formula	space group	system	theory	remark	formation energy E_f [eV]
Au₇Ag	No. 225	neutral silver monovacancy, Ag-rich limit, 32-atom supercell	r²SCAN+D3(BJ)	doubtful: it includes the strain energy of another functional's geometry	0.93
TiSc₂SiO₇	No. 8	neutral oxygen interstitial, relative to the pure elements, supercell of 33 atoms	LDA	doubtful: it includes the strain energy of another functional's geometry	0.35
Hf2CN	P-3m1	neutral N-on-C antisite, 36-atom cell, from the pure elements	r²SCAN	-	-2.20
GeSi₈C₃	No. 8	neutral silicon monovacancy (site 4 of 8), relative to the pure elements, supercell of 36 atoms	SCAN	doubtful: it includes the strain energy of another functional's geometry	0.67
NiFeLi₂O₄	No. 119	neutral nickel monovacancy, relative to the pure elements, supercell of 32 atoms	PBEsol	doubtful	0.72
RuTiHfN₃	No. 156	neutral titanium monovacancy, relative to the pure elements, supercell of 24 atoms	PET-OMAD-S (machine-learned potential)	-	2.55
gamma-InSe	No. 160	neutral selenium monovacancy (site 2 of 2), In-rich limit, 28-atom supercell	r²SCAN+D3(BJ)	-	1.27
NbSiC₂	No. 186	neutral niobium monovacancy, relative to the pure elements, supercell of 32 atoms	PET-MAD-S 1.6 (machine-learned potential)	-	4.44
TiNb2TaC4	P2/m	neutral Nb vacancy (site 1 of 2), 32-atom cell, from the pure elements	PBEsol	-	5.70
AlAg₂Li	No. 225	neutral silver monovacancy, relative to the pure elements, supercell of 32 atoms	r²SCAN	-	0.88
Hf2CS	R-3m	neutral H interstitial, 28-atom cell, from the pure elements	PBE	-	0.90
MoSeTe	No. 186	neutral molybdenum interstitial, relative to the pure elements, supercell of 24 atoms	rev-vdW-DF2	-	3.01
CoZnO3	R-3	neutral O interstitial, 40-atom cell, from the pure elements	SCAN	doubtful: it includes the strain energy of another functional's geometry	1.46
TiHf3NbC5	Cm	neutral C vacancy (site 4 of 5), 30-atom cell, from the pure elements	optB88-vdW	doubtful: it includes the strain energy of another functional's geometry	1.58
A15 IrTi₃	-	neutral iridium monovacancy, Ti-rich limit, 32-atom supercell	r²SCAN	-	2.61
Cd₅S₃Se₂	No. 8	neutral cadmium-on-selenium antisite defect (site 1 of 2), relative to the pure elements, supercell of 30 atoms	r²SCAN	-	4.02
BiNaS₂	No. 166	neutral sulfur interstitial, relative to the pure elements, supercell of 28 atoms	LDA	doubtful: it includes the strain energy of another functional's geometry	0.97
Al₃YO₆	No. 146	neutral yttrium monovacancy, relative to the pure elements, supercell of 40 atoms	revPBE	doubtful: it includes the strain energy of another functional's geometry	11.79
Hf3ZrO8	P-42m	neutral Zr vacancy, 48-atom cell, from the pure elements	r²SCAN	-	14.73
SrCa₃	No. 221	neutral strontium monovacancy, Sr-rich limit, 32-atom supercell	SevenNet-0 (machine-learned potential)	-	0.53
2H-GaP	-	neutral interstitial hydrogen atom, Ga-rich limit, 36-atom supercell	MACE-MPA-0 (machine-learned potential)	-	1.16
ZnO	No. 136	neutral oxygen interstitial, in-plane strain: +3% biaxial, plane: (001), cell size: 32 atoms, μ_O at the O-rich limit	PBEsol	-	1.17
SnMg₂SiN₄	No. 82	neutral magnesium monovacancy (site 2 of 2), relative to the pure elements, supercell of 32 atoms	MACE-MPA-0 (machine-learned potential)	-	5.91
MgCdZnO3	P3m1	neutral Li interstitial, 24-atom cell, from the pure elements	MACE-MPA-0 (machine-learned potential)	-	1.24
AuYO₂	No. 194	neutral gold monovacancy, referenced to the elemental phases, 32 atoms per supercell, biaxial ε∥ = -1.5% in (0001)	PBE	-	1.10
GaInAs₂	No. 6	neutral gallium interstitial, relative to the pure elements, supercell of 32 atoms	PBEsol	-	1.49
InSc₃YN₅	No. 44	neutral scandium monovacancy (site 2 of 3), relative to the pure elements, supercell of 30 atoms	PBEsol	-	9.44
NbTaTiC₃	No. 156	neutral titanium monovacancy, relative to the pure elements, supercell of 24 atoms	PBE	-	6.28
TiZrN₂	No. 166	neutral zirconium monovacancy, relative to the pure elements, supercell of 32 atoms	PBEsol	-	3.26
GeSi₂N₄	No. 6	neutral germanium monovacancy (site 1 of 2), relative to the pure elements, supercell of 42 atoms	RPBE+D3	doubtful: it includes the strain energy of another functional's geometry	8.28
NbZrO₄	No. 115	neutral zirconium-on-niobium antisite defect, relative to the pure elements, supercell of 24 atoms	PBE	doubtful: it includes the strain energy of another functional's geometry	-3.29
CrSi₂	No. 139	neutral chromium monovacancy, Cr-rich limit, 27-atom supercell	PBE	-	3.06